Calculated properties

When the tetragonal Mo₂N(001)/α-GaGeTe(0001) interface is calculated with r2SCAN+rVV10 (remark: this method failed a lab check: work of separation), the separation work is 0.880 J/m^2.
We ran r2SCAN+rVV10 with HSE06 band edges on Pm-3m CoGa(110) on I222 Ag2BaSnSe4(001), fit 2 (remark: this method failed a lab check: a barrier's change between two metals on one substrate) and found that its n-type SBH is 0.884 eV and its p-type SBH is -0.0115 eV.
When Sb solute in Cu at 400 K is calculated with DFT-r2SCAN, the segregation free energy at grain boundaries (ΔF_seg) is -0.739 eV, the most negative segregation energy is -1.09 eV and the volume change per solute atom is 11.6 Å^3.
We ran HSE06+SOC on a Ge₀.₄₃₇₅Si₀.₅₆₂₅/Ge₀.₀₆₂₅Si₀.₉₃₇₅ heterostructure, strained to Si₀.₆₂₅Ge₀.₃₇₅ (001) and found that its CBO (Ge0.0625Si0.9375 relative to Ge0.4375Si0.5625) is -0.334 eV, its VBO (Ge0.4375Si0.5625 relative to Ge0.0625Si0.9375) is 0.236 eV, its computed bandgap of Ge0.4375Si0.5625 is 0.991 eV and its computed bandgap of Ge0.0625Si0.9375 is 0.892 eV.
When the face-centered cubic Au(100)/cubic CaSe(100) interface is calculated with r2SCAN+rVV10, the minimum atom–atom distance between film and substrate is 2.81 Å and the potential step due to the interface dipole is 1.69 eV.
We ran r2SCAN+rVV10 on the tetragonal Hf₅Te₄(100)/orthorhombic LaRh(001) interface and found that its separation work is 1.64 J/m^2, its minimum atom–atom distance between film and substrate is 2.58 Å and its contact potential is 0.753 eV.
We ran r2SCAN+rVV10 with HSE06 band edges on a film of tetragonal BaCu₂O₂(001) on cubic BN(100) and found that its VBO (BaCu₂O₂ relative to BN) is -0.191 eV and its CBO (BaCu₂O₂ relative to BN) is -3.40 eV.
We ran r2SCAN+rVV10 with HSE06 band edges on a film of cubic ScAs(100) on orthorhombic TiP₂S₆(100) (remark: this method failed a lab check: a barrier's change between two metals on one substrate) and found that its n-type SBH is 0.497 eV and its p-type SBH is 1.83 eV.
When the cubic CdTe(110)/tetragonal CuInS₂(110) interface is calculated with r2SCAN+rVV10, the separation work is 0.404 J/m^2, the minimum atom–atom distance between film and substrate is 2.59 Å and the potential step due to the interface dipole is -0.515 eV.
When Cu₃Hf on a SiO₂ substrate is calculated with DFT-r2SCAN (remark: a learned potential made the glass), the Φm,eff is 3.93 eV, the metal work function after separation from the dielectric is 4.00 eV and the unrelaxed Wad is 0.928 J/m^2.
We ran r2SCAN+rVV10 on the SiC(110) [F4̄3m]/cubic AlSb(110) interface and found that its separation work is 2.00 J/m^2, its minimum atom–atom distance between film and substrate is 1.99 Å and its potential step due to the interface dipole is 0.714 eV.
We ran r2SCAN+rVV10 on Pbam PbZrO3(001) on I41/a BaWO4(001) and found that its separation work is 1.34 J/m^2, its minimum atom–atom distance between film and substrate is 2.30 Å and its potential step due to the interface dipole is 0.538 eV.
We ran HSE06+SOC on a Cd₀.₅₆₂₅Zn₀.₄₃₇₅Se/MgSe₀.₁₂₅S₀.₈₇₅ heterostructure, strained to InP (001) and found that its CBO (MgSe0.125S0.875 relative to Cd0.5625Zn0.4375Se) is 1.20 eV, its VBO (Cd0.5625Zn0.4375Se relative to MgSe0.125S0.875) is 1.16 eV, its computed bandgap of Cd0.5625Zn0.4375Se is 1.68 eV and its computed bandgap of MgSe0.125S0.875 is 4.05 eV.
We ran r2SCAN+rVV10 with HSE06 band edges on Fm-3m Au(100) on Fm-3m BaO(100) (remark: this method failed a lab check: a barrier's change between two metals on one substrate) and found that its n-type SBH is 2.19 eV and its p-type SBH is 1.04 eV.
When a film of Chevrel-phase Mo₃Te₄(011̄2) on cubic BN(110) is calculated with r2SCAN+rVV10 with HSE06 band edges (remark: this method failed a lab check: a barrier's change between two metals on one substrate), the n-type SBH is 3.39 eV and the p-type SBH is 2.40 eV.
We ran DFT-r2SCAN on Sn₃Ge in P4̄m2 and found that its K0 is 48 GPa.